Compound; Symmetry; Method; Result
MgAu8In2; Immm; DFT (r2SCAN); electronic density of states at the Fermi level N(E_F) 0.31 per eV per atom
RuPt7; Fm-3m; DFT (r2SCAN); "average partial charge on ruthenium by Bader partitioning 0.55 e; average partial charge on platinum by Bader partitioning -0.08 e"